{"compound": "IrPt2Zn", "space_group": "P4/mmm", "method": "HSE12s", "remark": "without LO-TO splitting", "ω_max(Γ) [1/cm]": 210}